{"compound": "pristine am-InGaZnO4 surface", "system": "Cl atom (bonded to Ga of the surface) of reacted Si2Cl6 (split into Cl5Si2 (on O and Zn) and Cl (on Ga)), at a coverage of 0.86/nm²", "method": "r²SCAN+rVV10", "remark": "one small patch, and a learned potential made the glass; other products may be lower", "bond length Cl-Ga (to the surface) [Å]": 2.14, "height above the adsorbate-free surface's top heavy atom [Å]": 0.8}